Simulation summary

formula, symmetry, theory, remark, highest-frequency Γ mode without LO–TO splitting [cm⁻¹]
Ag3 La1 Zn1, Cm, DFT (PBEsol), without LO-TO splitting, 218
Ga1 Ti2 Zn1, I4/mmm, HSE12, without LO-TO splitting, 276